DD-r2SCAN run on 4H-SiC, W incorporated on the Si sublattice, most stable configuration of each charge state (remark: not checked against measurements) finished: transition level above valence band (+1/0) = 1.75 eV, pressure coefficient of the transition level's height above the valence band (+1/0) = 9 meV/GPa, pressure coefficient of the transition level's depth below the conduction band (+1/0) = -6 meV/GPa; vs experiment: SiC (4H, P63mc): defect level below the conduction band = 1.45 eV (for W, deep donor (+/0), approximate optical photoionization threshold, photo-induced absorption threshold)
ωB97M(2)//PBE0-D3(BJ) run on gas-phase reaction MgCp(SiMe3) → MgCp + SiMe3 (remark: not checked against measurements) finished: bond dissociation enthalpy at 298 K = 234.0 kJ/mol
ωB97M-V//ωB97X-D3(BJ) run on gas-phase dissociative electron attachment e⁻ + InHMeCl → InHMe⁻ + Cl (remark: not checked against measurements) finished: thermochemical threshold energy at 0 K = 3.03 eV
DFT-r2SCAN run on cubic Si (space group Fd-3m), cleavage along the (211) plane, each fracture surface keeps part of the same atomic plane (remark: this cut was chosen for its relaxed work, and a flat one may break fewer bonds) finished: rigid separation energy (at a rigid opening of 1.05 Å) = 2.189 J/m², rigid separation energy (at a rigid opening of 1.4 Å) = 2.924 J/m², rigid separation energy (at a rigid opening of 1.9 Å) = 3.507 J/m², rigid separation energy (at a rigid opening of 2.6 Å) = 3.914 J/m², rigid separation energy (at a rigid opening of 3.6 Å) = 4.175 J/m², rigid separation energy (rigidly separated, far apart) = 4.211 J/m²
ωB97M-V//ωB97X-D3(BJ) run on dissociation of an isolated SiOF(OH) molecule into SiO(OH) and F⁻ upon capture of a free electron (remark: not checked against measurements) finished: thermochemical threshold energy at 0 K = 2.97 eV
r2SCAN with HSE06 band edges + a polaron self-interaction correction run on o-HfO2 (space group Pca21), K incorporated on the Hf sublattice (remark: a charge may not be stable) finished: zero phonon line (electron capture at charge -2) = 4.30 eV, relaxation energy (electron capture at charge -2) = 1.44 eV, mean phonon energy (electron capture at charge -2) = 62 meV, lower bound on the Huang Rhys factor (electron capture at charge -2) = 23.4, classical barrier to nonradiative capture (electron capture at charge -2) = 1.41 eV, emission width at 300 K (electron capture at charge -2) = 0.77 eV
DFT-PBEsol run on bixbyite In2O3, Co interstitial defect, in the energetically most favorable arrangement on its migration route (remark: a rival form or path lies close; the supercell may bias an open shell's anisotropy; not checked against measurements) finished: lowest principal value of the elastic dipole (positive if it expands the crystal) (charge +2, Fermi level at the valence band top) = 5.8 eV, middle principal value of the elastic dipole (positive if it expands the crystal) (charge +2, Fermi level at the valence band top) = 7.6 eV, highest principal value of the elastic dipole (positive if it expands the crystal) (charge +2, Fermi level at the valence band top) = 10.3 eV
binary-encounter-Bethe (BEB) theory on Hartree-Fock orbitals with an ωB97M-V threshold run on gaseous Mo(CO)5(CNMe), name: pentacarbonyl(methyl isocyanide)molybdenum (remark: not checked against measurements; its ionization threshold is unsure; Hartree-Fock's electronic state may differ from DFT's) finished: electron-impact ionization rate coefficient (Maxwellian electrons, kT = 2 eV) = 1.4e-15 m³/s, electron-impact ionization rate coefficient (Maxwellian electrons, kT = 3 eV) = 7.1e-15 m³/s, electron-impact ionization rate coefficient (Maxwellian electrons, kT = 5 eV) = 3.4e-14 m³/s, electron-impact ionization rate coefficient (Maxwellian electrons, kT = 10 eV) = 1.6e-13 m³/s
ωB97X-D3(BJ) run on gaseous HfCp2, name: bis(cyclopentadienyl)hafnium (remark: a ground state's spin is unsure) finished: shortest Hf-C distance (center to ligand) = 2.426 Å, longest Hf-C distance (center to ligand) = 2.528 Å, Cp-Hf-Cp angle = 155 degrees
DFT-r2SCAN run on Cu substituting for Al at the Σ3 (111)[1-10] symmetric tilt grain boundary in CsCl-type RuAl, 1.62 solute atoms per nm² finished: shortest Cu-Ru distance = 2.63 Å, shortest Cu-Al distance = 3.12 Å, Bader charge of the Cu solute = 0.08 e, expansion normal to the boundary, relative to the clean one = -0.01 Å
transition-state theory on r2SCAN+rVV10 run on amorphous phase of HfAl2O5, reaction Al-O + H2O → Al-OH + H-O of one molecule with one Al-O bond, at a representative 1.77 Å Al–O bond, with the attacked Al coordinated by 4 O, and the leaving O by 2 Al and 1 Hf at 113° and 142° to that bond (remark: not checked against measurements; a learned potential made the glass; other bonds change too; the search is unsure in glasses with a metal; rough, as the saddle's unstable mode wasn't resolved; the attacked bond doesn't fully break; a higher saddle may lie on the way; no tunnelling or back reaction) finished: log10 of the rate per bond in s⁻¹ (in equilibrium with the gas at 1 bar, 400 °C) = -4.6, log10 of the rate per bond in s⁻¹ (in equilibrium with the gas at 1 bar, 900 °C) = -0.6
transition-state theory on HSE06-D3(BJ)//r2SCAN+rVV10 run on AlN(10-10) with adsorbed NH2 (one per top Al) and H (one per top N), reaction N-AlCl2* + NH3 → N-AlCl(NH2)* + HCl (co-reactant's ligand exchange; following N-H* + AlCl3 → N-AlCl2* + HCl; the grafted Al is bonded to one N and two NH2 of the surface), 0.93 nm² slab cell (remark: r2SCAN+rVV10 missed its lab check on barriers; a higher saddle may lie on the way; the products lie above the transition state) finished: log10 of the rate of crossing the barrier in s⁻¹ (from the gas at 1 Torr, per free site, 100 °C) = -4.9, log10 of the rate of crossing the barrier in s⁻¹ (from the gas at 1 Torr, per free site, 200 °C) = -3.5, log10 of the rate of crossing the barrier in s⁻¹ (from the gas at 1 Torr, per free site, 300 °C) = -2.6, log10 of the rate of crossing the barrier in s⁻¹ (from the gas at 1 Torr, per free site, 400 °C) = -1.9, log10 of the rate constant of crossing the barrier in s⁻¹ (from the adsorbed state, 100 °C) = -0.6, log10 of the rate constant of crossing the barrier in s⁻¹ (from the adsorbed state, 200 °C) = 2.0
PBEsol + transition-state theory with r2SCAN vibrations run on monoclinic CuAl (space group C2/m), 0.2 at% Cu above stoichiometry, axes chosen so that β = 125° (remark: the same calculation in r2SCAN missed its lab check on diffusion in compounds; leaves out a mechanism that could be faster; a lower path may exist) finished: Arrhenius activation energy at 300 °C of the net-transport (not tracer) diffusivity of whole formula units (along b) = 1.77 eV, log10 of the net-transport (not tracer) diffusivity of whole formula units in cm²/s at 100 °C (along b) = -25.0, log10 of the net-transport (not tracer) diffusivity of whole formula units in cm²/s at 300 °C (along b) = -16.8, log10 of the net-transport (not tracer) diffusivity of whole formula units in cm²/s at 400 °C (along b) = -14.5
rev-vdW-DF2 run on bond-breaking step that turns adsorbed NH2 into adsorbed NH plus hydrogen adatom on Al/Rh-terminated RhAl(110) finished: N-H distance in the transition state (breaking bond) = 1.39 Å, magnitude of the transition state's imaginary frequency (rigid slab) = 1240 cm-1, net Bader charge on the adsorbate in the transition state = -1.05 e, zero-point correction to the forward barrier = -0.22 eV
PBE0-D3(BJ)//ωB97X-D3(BJ) run on gas-phase dissociative ionization e⁻ + Te(NH2)(NEtMe) → Te(NEtMe) + NH2⁺ + 2 e⁻ (remark: not checked against measurements) finished: thermochemical threshold energy at 0 K = 13.23 eV
ωB97M-V//ωB97X-D3(BJ) run on gaseous Si(SiH3)2, name: bis(silyl)silicon finished: vertical ionization energy = 8.60 eV, adiabatic ionization energy = 7.85 eV
r2SCAN ΔSCF on r2SCAN+rVV10 geometries run on Ru(0001)-(1×1)-H with H in all fcc hollows, surface Ru atom (bonded to 2 H and 9 Ru, and to N of the adsorbate; 0.2 Å above the adsorbate-free surface's top heavy atom) beside reacted Sn(NMe2)4 (split into C6H18N3Sn (on Ru) and C2H7N (with H from the slab, with no bond to the surface)), surface concentration Γ = 0.99 nm⁻² (remark: its lab check passed, but had no case like this; other products may be lower) finished: core-level Ru 3d5/2 binding energy (from the Fermi level, calibrated to one measured line) = 279.94 eV, core-level Ru 3d5/2 binding-energy shift (relative to the substrate's own line) = -0.06 eV, initial-state part of the Ru 3d5/2 shift (relative to the substrate's own line) = -0.01 eV, final-state (screening) part of the Ru 3d5/2 shift (relative to the substrate's own line) = -0.05 eV
r2SCAN+rVV10 run on Re substituting for Mo in free-standing monolayer 2H-MoSe2 (remark: such values missed their lab check) finished: transition level above valence band (+1/0) = 1.05 eV, transition level below conduction band (+1/0) = 0.52 eV, transition level relative to the vacuum level (+1/0) = -4.53 eV, transition level above valence band (0/-1) = 1.79 eV, transition level below conduction band (0/-1) = -0.22 eV, transition level relative to the vacuum level (0/-1) = -3.79 eV
harmonic transition-state theory on RPBE//rev-vdW-DF2 run on CH3I* ⟶ CH3* + I* at the Si-terminated (011) facet of PtSi (lattice constants b < a < c) finished: log10 of the forward rate constant in s⁻¹ (200 °C) = 6.4, log10 of the forward rate constant in s⁻¹ (300 °C) = 7.4, log10 of the forward rate constant in s⁻¹ (400 °C) = 8.1, log10 of the backward rate constant in s⁻¹ (300 °C, per site at unit coverages) = -12.1, log10 of the reaction probability per collision from the gas (300 °C) = -8.0
PBE0-D3(BJ)//ωB97X-D3(BJ) run on gaseous Zn(allyl), name: (allyl)zinc (remark: not checked against measurements) finished: vertical ionization energy = 7.02 eV, adiabatic ionization energy = 6.96 eV, vertical electron affinity = 0.96 eV, adiabatic electron affinity = 1.13 eV, anion vertical detachment energy = 1.16 eV
LAK on r2SCAN geometries run on amorphous mixed oxide of indium, gallium and zinc in the atomic proportions 3:2:1, interstitial H (charge 0; as H on metal; nearest metals Zn at 1.7 Å, Ga at 2.5 Å, In at 2.8 Å, Ga at 2.9 Å and In at 2.9 Å) (remark: not checked against measurements; a learned potential made the glass; this form is never the stable one in HSE06) finished: standard deviation of the whole ESR pattern from In, Ga and H hyperfine splittings = 17.8 mT, standard deviation of the whole ESR pattern from In, Ga and H hyperfine splittings (without the nucleus that adds most) = 10.3 mT, participation ratio of the spin (as a share of a cell of about 170 atoms) = 0.031
r2SCAN+rVV10 run on benzaldehyde adsorbed on bare Mo(110), adsorbed as the whole molecule, 0.89 per square nanometre (remark: this method missed its lab check) finished: adsorption energy (negative if bound) = -4.69 eV
r2SCAN+rVV10 run on parallel-plate capacitor of wurtzite-type Al0.75Sc0.25N(0001) with both Cu(111) plates grounded, single-domain film of 8 cation layers, minority cations ordered in zigzag chains, sharp interfaces, fcc Cu electrodes strained to the film lattice (remark: not checked against measurements) finished: lower principal strain of the electrode to fit the film (positive if tensile) = -3.9 %, higher principal strain of the electrode to fit the film (positive if tensile) = -3.3 %
B2GP-PLYP-D3(BJ)//ωB97X-D3(BJ) run on gaseous GeF4(PH3), name: tetrafluoro(phosphine)germanium (remark: not checked against measurements) finished: vertical ionization energy = 11.59 eV, adiabatic ionization energy (the cation is in loosely held pieces) = 9.51 eV, adiabatic electron affinity (the anion is in loosely held pieces) = 1.44 eV, anion vertical detachment energy (the anion is in loosely held pieces) = 3.84 eV